Crystal	Symmetry	System	Functional	Remark	Result
cubic rhodium (Rh)	Fm-3m	diffusion of interstitial phosphorus	RPBE + harmonic transition-state theory on rescaled r2SCAN geometries and vibrations	not checked against measurements; the small cell strains the saddle, raising its energy; most of the impurity would be trapped at vacancies, so a measured diffusivity would be lower	log₁₀[D(100 °C)/(m² s⁻¹)] -33.2; log₁₀[D(400 °C)/(m² s⁻¹)] -21.1; log₁₀[D(800 °C)/(m² s⁻¹)] -15.5; activation energy for diffusion from the Arrhenius slope at 400 °C 2.00 eV; log10 D_0 (D_0 in m²/s, T = 400 °C) -6.1
α-cristobalite SiO2(101) with 2.4 OSiMe3 and 2.4 OH per nm²	-	F atom (bonded to Si of the surface) of reacted XeF2 (split into Xe (with no bond to the surface), F (on Si) and CH3F (with CH3 from the slab, with no bond to the surface)), coverage 0.61 per nm²	HSE06 ΔSCF on r2SCAN+rVV10 geometries	not checked against measurements; one of several forms of this termination; other products may be lower	F 1s XPS chemical shift referenced to the F atom bonded to Xe in the free XeF₂ molecule -0.06 eV
InGaZnO₄ (amorphous, low density, 5.24 g/cm³)	-	Zn atom (bonded to 5 O; to 4 O without the defect; 2.65 Å from the defect) at interstitial H (charge -1; as a hydroxyl; nearest metals Zn at 2.7 Å, In at 2.7 Å, Ga at 3.0 Å, Ga at 3.1 Å and In at 3.2 Å)	HSE06 on r2SCAN geometries	such values missed their lab check; a learned potential made the glass; metals trap two of the electrons, and in HSE06 such forms are almost never as stable as charge +1; includes a lasting rearrangement of the glass	⁶⁷Zn quadrupolar coupling constant C_Q 26.6 MHz
amorphous In-Zn oxide (In:Zn = 5:1)	-	O atom (neighbours Zn at 2.03 Å (which has 4 O), In at 2.15 Å (5 O), In at 2.28 Å (5 O), In at 2.32 Å (5 O); 2.6 Å from the defect) at an O vacancy (charge +2; the missing O was bonded to 4 In and 1 Zn; nearest metals Zn at 2.2 Å, In at 2.5 Å, In at 2.6 Å, In at 2.7 Å and In at 2.8 Å)	r2SCAN ΔSCF	not checked against measurements; a learned potential made the glass; without the cell's charged background, about 0.2 eV higher per unit of positive charge	O 1s core-level binding energy shift relative to the O average in the defect-free film 0.35 eV
Al₀.₆₇Sc₀.₃₃N (wurtzite), Si content 12.5% of cation sites, compensating cation vacancies 4.17% of cation sites	-	stress-free, one quasi-random Al24Sc16Si6N48 cell, uniform polarization reversal through the layered hexagonal structure	GGA-PBEsol	the same calculation in r2SCAN+rVV10 missed its lab check; real films switch at far lower fields	homogeneous-switching coercive field from the path's steepest slope, forward 12.9 MV/cm; intrinsic coercive field from the maximum slope of the switching path, backward 12.7 MV/cm
zinc-blende indium phosphide	-	V(P) center, charge 0, spin 1/2, about D2d symmetry, nucleus: P with 4 In at 2.55 to 2.57 Å, 2.57 Å from the atom with the most spin, mean of 8 alike	PBEsol on HSE06 geometries	this charge is never the stable one; a mean over unlike nuclei or directions; the isotropic part lacks core polarization; in a test radical the isotropic part was over 25% off the all-electron value	isotropic hfcc a(³¹P) 77.4 MHz; ³¹P anisotropic hyperfine coupling constant b (A∥ = a + 2b) 11.3 MHz
bare Cu(111) surface	-	reaction Ru(tmm)(CO)3 → Ru(tmm)(CO)2* + CO* (Ru(tmm)(CO)3 = tricarbonyl(trimethylenemethane)ruthenium) at a full inhibitor layer of trichloro(propyl)silane (bound by Si(nPr)Cl3 → SiC3H7Cl2* + Cl*; 2.0 per nm²), less one molecule per cell,, 1.48 nm² cell	rev-vdW-DF2//r2SCAN+rVV10	not checked against measurements; a higher saddle may lie on the way; the inhibitors move aside, over an unknown barrier	apparent activation energy relative to the separated reactants -0.14 eV; barrier height measured from the adsorbed state 0.43 eV; shift of the transition-state energy by the inhibitor, inhibited less uninhibited surface, each at its best site -0.07 eV
antipolar Pbca phase of Hf₀.₅Zr₀.₅O₂ with Ga substituted on 6.25% of the cation sites and 1.56% of the O sites vacant for charge compensation	-	clamped to the polar phase's (001) plane at +3% biaxial strain, in its own lowest orientation, one quasi-random Hf15Zr15Ga2O63 cell	r2SCAN+rVV10	not checked against measurements	total energy minus that of the monoclinic film 85.5 meV per formula unit
the gas-phase dissociation GaF3(OMe2)⁺ (in loosely held pieces) → GaF3⁺ + Me2O	-	-	ωB97M-V//ωB97X-D3(BJ)	not checked against measurements	dissociation energy (T = 0 K) 4.44 eV
bare MgO(100)	-	Ga atom (bonded to 3 C, and to O of the surface) of intact adsorbed GaMe3, coverage 0.71 per nm²	r2SCAN ΔSCF on r2SCAN+rVV10 geometries	its lab check passed, but had no case like this; its calibration, in a metal, may not carry over	Ga 2p3/2 XPS binding energy referred to the vacuum level of the surface before adsorption and calibrated to a single measured peak 1120.94 eV
amorphous HfO₂ surface with an OH density of 6.7 nm⁻²	-	reaction MoOF4 → MoOF3* + F*, 1.19 nm² cell	ωB97M-V//r2SCAN+rVV10	r2SCAN+rVV10 missed its lab check on barriers; a higher saddle may lie on the way; one patch of a glass that a learned potential made; other bonds change too	apparent activation energy relative to the separated reactants -1.39 eV
WOCl₂ adsorbate on W(110)	-	-	rev-vdW-DF2	this method missed its lab check; some starts fell apart, so it may be short-lived	binding energy to the surface (negative if bound) -5.21 eV; E_f (vs. W(s), HCl(g), H₂O(g), H₂(g)) -3.68 eV
gas-phase abstraction reaction of GeCl₄ with CH₃ to give GeCl₃ and CH₃Cl	-	-	ωB97X-D3(BJ)	-	activation entropy at 298 K and 1 bar relative to the separated reactants on the doublet surface -116.1 J/(mol K); zero-point energy correction to the activation enthalpy from separated reactants (doublet pathway) 11.6 kJ/mol
clean Si(001)-2×1, calculated in a cell of four dimers	-	reaction GeH4(g) → GeH3* + H* (dissociative adsorption) at the two atoms of one dimer (bare Si and bare Si), 1.18 nm² cell	HSE06-D3(BJ)//r2SCAN+rVV10	r2SCAN+rVV10 missed its lab check on barriers	ΔE‡ (from the adsorbed state) 0.39 eV; TS energy vs. separated reactants -0.20 eV; reverse activation energy 2.22 eV; effective energy barrier (largest climb from any state to any later state on the path) 0.39 eV
amorphous In-Ga-O with In:Ga = 1:1	-	O atom (neighbours Ga at 1.86 Å (which has 4 O), Ga at 1.93 Å (4 O), In at 2.15 Å (5 O); 2.95 Å from the defect) at an O vacancy holding one H (charge 0; as H on metal; the missing O was bonded to 1 In and 2 Ga; nearest metals In at 1.6 Å, Ga at 2.0 Å, Ga at 2.7 Å, Ga at 3.5 Å and In at 3.7 Å)	HSE06 on r2SCAN geometries	not checked against measurements; a learned potential made the glass; this form is never the stable one in HSE06	isotropic ¹⁷O hyperfine constant a_iso -43.9 MHz; principal ¹⁷O hyperfine coupling constant of smallest magnitude -32.8 MHz; principal value of A(¹⁷O) with the second-largest magnitude -33.2 MHz; principal ¹⁷O HFCC (largest in magnitude) -65.6 MHz
one Hf atom on free-standing pristine monolayer 1T-PtSe2	-	where it lands, in a periodic sheet of 48 atoms	HSE06+rVV10 on r2SCAN+rVV10 geometries	-	HOMO energy relative to the vacuum level on the atom's side -5.76 eV; ε_LUMO relative to E_vac on the atom's side -4.38 eV
gaseous BeI⁻	-	anion of: beryllium monoiodide	ωB97M-V//ωB97X-D3(BJ)	-	spin multiplicity of the ground state 1
α-alumina	R-3c	Zn(Al) center, in its lowest form at each charge	HSEsol	the supercell may bias an open shell's anisotropy; not checked against measurements	biaxial strain coefficient of the formation energy, (001) plane, tensile strain positive, charge state q = 0 -108 meV/%; strain sensitivity of the defect formation energy under [100] uniaxial tensile stress, signed minimum over orientations (q = 0) -61 meV/%; dE_f/dε for uniaxial stress ∥ [100] (ε > 0 in tension, q = 0, max. over orientations) -23 meV/%
cubic molybdenum (Mo)	Im-3m	La on Mo's site at the coherent twin boundary on (112)	RPBE on r2SCAN geometries	not checked against measurements	segregation energy at the site closest to the fault plane (negative = bound) -0.272 eV; ΔE_seg (most favorable site near the fault, negative = segregation favored) -0.523 eV
amorphous InGaZnO_x (In/Ga/Zn molar ratio 2/2/1)	-	O atom (bonded to 2 In and 1 Ga; 2.71 Å from the defect) at interstitial H (charge -1; as H on metal; nearest metals In at 1.8 Å, In at 2.1 Å, Ga at 3.3 Å, Zn at 3.4 Å and In at 3.6 Å)	HSE06 on r2SCAN geometries	such values missed their lab check; a learned potential made the glass; usually not the lowest form at this charge	¹⁷O QCC (C_Q) 5.34 MHz
Ga-O bond breaking by HF(aq) in Ga₂O₃ modeled as a GaF₂(H₂O)-OGa(OH)₂(H₂O) cluster	-	3 further explicit waters, etchant at 1 mol/L, a path on which the metal first binds the new group	ωB97M-V/C-PCM//B3LYP-D4	this method missed its lab check; the metal has fewer neighbors than in many solids, so may react far more easily than its film; the metal may hold too few waters; ωB97M-V's barriers on metals are below measured ones; forms with a further bridge, which can be much lower, were left out	Gibbs energy of activation at 25 °C taken as the largest increase from the reactants or any preceding minimum 10.2 kJ/mol; log10(k_Eyring/s⁻¹) per bond at 25 °C with 1 mol/L etchant 11.0
hydroxyl-covered monoclinic ZrO₂(-111) with a bridging OH density of 4.5 × 10¹⁴ cm⁻²	-	Si atom (bonded to N and 3 C) of intact adsorbed SiMe3(NMe2), coverage 0.75 per nm²	PBEsol ΔSCF on r2SCAN+rVV10 geometries	its lab check passed, but had no case like this; a bond of the surface opens	Si 2p3/2 XPS binding energy referred to the vacuum level of the surface before adsorption and calibrated to a single measured peak 105.58 eV
orthorhombic lutetium monosilicide (LuSi)	Cmcm	randomly placed Lu vacancies, 6.2 per 100 lattice sites, or 12% of the Lu sites, atoms at rest, averaged over directions	PBEsol + Kubo-Greenwood	not checked against measurements	residual resistivity ρ_0 128 μΩ cm; residual resistivity per unit defect concentration 20 μΩ cm per % of sites
amorphous InGaZnO_x (In/Ga/Zn molar ratio 2/1/2)	-	O atom (of a hydroxyl; neighbours In at 2.12 Å (which has 6 O), In at 2.20 Å (5 O), Zn at 2.27 Å (5 O); H at 0.987 Å; 0.99 Å from the defect) at interstitial H (charge -1; as a hydroxyl; nearest metals Zn at 2.6 Å, In at 2.7 Å, In at 2.7 Å, In at 2.8 Å and Zn at 3.0 Å)	r²SCAN	such values missed their lab check; a learned potential made the glass; metals trap two of the electrons, and in HSE06 such forms are almost never as stable as charge +1; includes a lasting rearrangement of the glass	¹⁷O QCC (C_Q) -5.45 MHz; electric-field-gradient (EFG) asymmetry η 0.66
amorphous Si3N4 with 4.3 NH2 and 4.3 NH per nm²	-	ethanethiol adsorbed, 1.16 nm² cell	r2SCAN+rVV10	one patch of a glass that a learned potential made; the slab has a lower form	change in the cell's dipole moment on adsorption (positive if its positive end points outward) -0.14 e Å; adsorption-energy ZPE correction 0.04 eV; ΔS_ads (harmonic, 250 °C, 1 bar) -158 J/(mol K)
bare Ru(0001) surface	-	reaction MoO2Cl2 → MoOCl2* + O* at a full inhibitor layer of trimethoxy(propyl)silane (bound by Si(nPr)(OMe)3 → SiC6H15O3* + ½ H2; 1.9 per nm²), 1.57 nm² cell, gas at 10 Pa	transition-state theory on r2SCAN+rVV10	not checked against measurements; from a constrained structure, not a true saddle; the adsorbed precursor is ionized, so this holds only at about one per cell; the inhibitors move aside, over an unknown barrier; the top may be a constrained point on the way into the layer; with estimated vibrations	log10(forward TOF / s⁻¹) at 400 °C, without the back reaction 4.2
N_O in amorphous In-Ga-Zn-O (In:Ga:Zn = 1:1:2)	-	at an O site originally bonded to Ga at 1.84 Å, Ga at 1.88 Å, Zn at 1.97 Å	DD-PBE0	a learned potential made the glass; not checked against measurements, and a related check on crystals missed; a single hole may be bound too weakly; one site in one model; includes a lasting rearrangement of the glass	effective U of the defect -0.14 eV
O₂ molecule at an interstitial site in amorphous InGaZnO with an In:Ga:Zn ratio of 3:1:2	-	charge 0, as a triplet O2 molecule, with O bonded to no metal, and O bonded to no metal	r²SCAN	a learned potential made the glass	interatomic distance in the O–O bond 1.212 Å; highest local vibrational mode frequency of the defect (harmonic, frozen host) 1534 cm⁻¹; mean QTAIM charge of those O atoms -0.07 e
amorphous Si₃₀B₈O₇₂ (borosilicate glass, 4 B : 15 Si)	-	one H2 molecule, at one cell's lowest site, centred 3.07 Å from the nearest atom of the undisturbed glass, closest contact H to O 2.75 Å, at rest	r2SCAN+rVV10	the glass is a bond-switching model	total Bader charge of the molecule 0.00 e; separation of the bonded atoms in the molecule 0.746 Å; max. glass-atom displacement 0.03 Å; ΔE_strain of the amorphous host 0.00 eV
hexagonal titanium (Ti)	P6₃/mmc	diffusion of interstitial nitrogen, at the highest saddle for diffusion in three dimensions, N next to 6 Ti	r²SCAN	rough, from a coarse k-mesh	relaxation volume 6.0 Å³
single Rh adatom on a free-standing pristine 1H-MoSe₂ monolayer	-	-	RPBE on r2SCAN+rVV10 geometries	not checked against measurements	penetration barrier through the sheet from the landing site 2.31 eV
interstitial H in amorphous In-Ga-Zn oxide (In:Ga:Zn = 2:1:1)	-	171-atom sample no. 6	r²SCAN	a learned potential made the glass; not checked against measurements; the RPA puts such levels lower in energy	(+1/-1) transition level below the conduction band minimum (most stable site for each charge state, hydride only for charge -1) -1.20 eV